Computed values

With r2SCAN, we obtain for the Cl-N pair (Cl off-centre on a vacant Ru site and interstitial N) in Ru (P63/mmc) (96-site supercell) (remark: not checked against measurements; may include binding to the vacancy beside Cl; the interaction reaches far, so further shells and periodic images may matter) a binding energy (most stable structure identified, positive for attraction and negative for repulsion) of 1.074 eV.